PBEsol + non-self-consistent spin-orbit coupling on rescaled r2SCAN geometries run on RuAl (ruthenium monoaluminide) in #221, freestanding 1.04 nm (100) film, 7 atomic layers thick, Al-terminated top and bottom, current in the [010] direction at 300 K (remark: not checked against measurements) finished: G_ball/W = 10.8 G₀/nm, specific ballistic conductance Gb/A = 0.803 ×10¹⁵ S/m², ballistic conductance per area normalized to the bulk value = 0.635, relative conductivity σ/σ_bulk (constant-τ approximation, same τ for both) = 0.580